Calculated properties

HSE06 predicts that monoclinic HgCd2Pb2Se5 [Cm] has a calculated density of 6.278 g cm⁻³, a nearest-neighbor distance averaged over all atoms of 2.691 Å, a lattice constant a of 14.29 Å, a lattice parameter b of 4.397 Å, a c-axis lattice parameter of 12.12 Å and a lattice angle β of the conventional cell of 120.9 degrees.
r2SCAN gives tetragonal Pd5Pt2Co [I4/mmm] (ferromagnetic (001) planes stacked antiferromagnetically) a calculated density of 13.88 g cm⁻³ and a nearest-neighbor distance averaged over all atoms of 2.712 Å.
r2SCAN gives trigonal VCuRb2Cl6 [P-3m1] a calculated density of 3.292 g cm⁻³, a nearest-neighbor distance averaged over all atoms of 2.640 Å, a lattice constant a of 7.046 Å, a c-axis lattice parameter of 5.843 Å and an avg. NN distance at the V site (6 neighbors) of 2.407 Å.
r2SCAN predicts that tetragonal SnPb2SiAs4 [I-42m] has a calculated density of 5.929 g cm⁻³, a nearest-neighbor distance averaged over all atoms of 2.556 Å, a lattice constant a of 5.844 Å, a c-axis lattice parameter of 14.12 Å and an avg. NN distance at the Pb site (4 neighbors) of 2.927 Å.
r2SCAN predicts that tetragonal WK2Cl4I2 [I4/mmm] has a calculated density of 3.864 g cm⁻³, a nearest-neighbor distance averaged over all atoms of 2.729 Å, a lattice constant a of 7.227 Å, a c-axis lattice parameter of 10.82 Å and an avg. NN distance at the W site (4 neighbors) of 2.365 Å.
r2SCAN gives Mg8SeTe7 [Pmm2] a calculated density of 3.696 g cm⁻³, a nearest-neighbor distance averaged over all atoms of 2.744 Å, a lattice constant a of 4.528 Å, a lattice parameter b of 9.064 Å, a c-axis lattice parameter of 12.77 Å and an avg. NN distance at the Mg site (4 neighbors) of 2.773 Å.
PBEsol gives tetragonal NpCu4O5 [I4/m] a calculated density of 9.056 g cm⁻³, a nearest-neighbor distance averaged over all atoms of 2.062 Å, a lattice constant a of 6.753 Å, a c-axis lattice parameter of 4.594 Å and an avg. NN distance at the Cu site (6 neighbors) of 2.204 Å.
HSE06 gives orthorhombic AlZn2CuTe4 [Aem2] a calculated density of 5.356 g cm⁻³, a nearest-neighbor distance averaged over all atoms of 2.603 Å, a lattice constant a of 8.621 Å, a lattice parameter b of 8.611 Å and a c-axis lattice parameter of 12.22 Å.
r2SCAN gives tetragonal Au2ScO4 [I4_1/a] a calculated density of 10.03 g cm⁻³, a nearest-neighbor distance averaged over all atoms of 2.104 Å, a lattice constant a of 5.820 Å, a c-axis lattice parameter of 9.831 Å and an avg. NN distance at the Au site (4 neighbors) of 2.093 Å.
PBEsol predicts that orthorhombic Au3CuMn2 [Cmmm] has a calculated density of 14.02 g cm⁻³, a nearest-neighbor distance averaged over all atoms of 2.727 Å, a lattice constant a of 4.041 Å, a lattice parameter b of 12.15 Å, a c-axis lattice parameter of 3.687 Å and an avg. NN distance at the Cu site (12 neighbors) of 2.778 Å.
HSE06 predicts that Al2SSeTe [Cm] has a calculated density of 3.626 g cm⁻³, a nearest-neighbor distance averaged over all atoms of 2.364 Å, a lattice constant a of 12.81 Å, a lattice parameter b of 3.918 Å, a c-axis lattice parameter of 5.832 Å and a lattice angle β of the conventional cell of 113.7 degrees.
r²SCAN+rVV10 predicts that hexagonal TiSe2 [P6_3/mmc] has a calculated density of 5.107 g cm⁻³, a nearest-neighbor distance averaged over all atoms of 2.572 Å, a lattice constant a of 3.494 Å, a c-axis lattice parameter of 12.66 Å and a minimum nearest-neighbour distance for Ti of 2.572 Å. Experimentally, TiSe2 (hexagonal, P-3m1) has a density of 5.26 g/cm³.
r2SCAN gives orthorhombic Mn2ScB6 [Immm] a calculated density of 4.686 g cm⁻³, a nearest-neighbor distance averaged over all atoms of 1.887 Å, a lattice constant a of 3.036 Å, a lattice parameter b of 6.236 Å, a c-axis lattice parameter of 8.224 Å and an avg. NN distance at the Sc site (26 neighbors) of 2.951 Å.
r2SCAN gives Y2Sn3Si2 [C2/m] a calculated density of 5.965 g cm⁻³, a nearest-neighbor distance averaged over all atoms of 2.765 Å, a lattice constant a of 10.94 Å, a lattice parameter b of 4.070 Å, a c-axis lattice parameter of 7.404 Å and a lattice angle β of the conventional cell of 94.60 degrees.
PBEsol predicts that orthorhombic PbSnOs [Ima2] has a calculated density of 13.95 g cm⁻³, a nearest-neighbor distance averaged over all atoms of 2.820 Å, a lattice constant a of 5.695 Å, a lattice parameter b of 6.580 Å, a c-axis lattice parameter of 6.557 Å and an avg. NN distance at the Os site (10 neighbors) of 2.849 Å.
r2SCAN gives tetragonal PdRu2Si2 [P4/mbm] a calculated density of 9.092 g cm⁻³, a nearest-neighbor distance averaged over all atoms of 2.474 Å, a lattice constant a of 6.847 Å, a c-axis lattice parameter of 2.841 Å and an avg. NN distance at the Ru site (13 neighbors) of 2.710 Å.